Calculated properties

[GGA-PBEsol] Ti₂NSb (P6₃/mmc), (101̄0)-oriented surface, film 13.9 angstroms in thickness: density of states within about 0.2 eV of the Fermi level = 0.780 states/eV per atom
[r²SCAN+SOC] Ba2NiSbO6 (Fm-3m), Si substituting for Sb, 1 in 4: density of states within about 0.4 eV of the Fermi level = 0.289 states/eV per atom
[PBEsol+D3] ordered In₀.₃₇₅Ga₀.₆₂₅N (Pm), neutral vacant Ga site (VGa) (site 4 of 5), pure-element reservoirs, 32-atom supercell (remark: doubtful: it includes the strain energy of another functional's geometry): defect formation energy = 7.65 eV
[RS-DDH] Cd3SnSe4 (I-42m): calculated widest gap near the Fermi level = 1.738 eV, calculated gap between filled and empty levels = 1.738 eV
[r²SCAN+D3(BJ)] Rb2LiTiCl6 (P-3m1): largest spin moment on one atom = 0.860 μB
[r²SCAN] Y4SiSe3 (I4/mmm), neutral Si vacancy, 32-atom cell, from the pure elements: defect formation energy = 2.87 eV
[SOGGA] NiS₂ (Pnnm), (100)-oriented surface, film 18.1 angstroms in thickness: density of states within about 0.2 eV of the Fermi level = 0.716 states/eV per atom
[HSE] RbAgF₂ (R3̄m), (101̄0)-oriented surface, film 5.9 angstroms in thickness: electron affinity = 2.98 eV
[r²SCAN+rVV10] Ta₆CrRu (I4/mmm), (100)-oriented surface, film 6.7 angstroms in thickness: surface energy = 3.24 J/m²
[SCAN] Au₂SiO₃ (Cc) (remark: doubtful): hole mass (harmonic mean over directions) = 1.517 m_e
[HSE] SrMgPd (Pnma), (100)-oriented surface, film 11.3 angstroms in thickness: calculated band gap = 0.00 eV
[r²SCAN+D3(BJ)] Hf₆In₂S (Fm3̄m), (111)-oriented surface, film 5.3 angstroms in thickness: work function = 4.21 eV